First-principles data

r2SCAN gives SiC (silicon carbide) in Imm2, No. 44 a distance from Si to its farthest first-shell neighbor of 1.924 Å.
SOGGA predicts that ScS (scandium monosulfide) in P$\bar{6}$m2, No. 187 (keeping the ScSe lattice) has a density of states within about 0.2 eV of the Fermi energy of 1.420 states/eV per atom and a Fermi-surface average of v$_{F}$ of 2.149 10⁵ m/s.
MACE-MPA-0 (machine-learned potential) predicts that ordered CdS$_{0.75}$Te$_{0.125}$Se$_{0.125}$ in Pm, No. 6 has a formation energy per atom of -0.62 eV per atom.
r2SCAN gives ordered SiS$_{0.5}$Se$_{1.5}$ in C2, No. 5 (keeping the Ge$_{2}$SSe$_{3}$ lattice) a calculated E$_{g}$ (direct) of 2.899 eV.